Simulation summary

Q: What does PET-OMat-S (machine-learned potential) give for ScPd2Ga in P6_3/mmc (remark: without LO-TO splitting)?
A: The highest zone-center phonon frequency is 205 cm-1.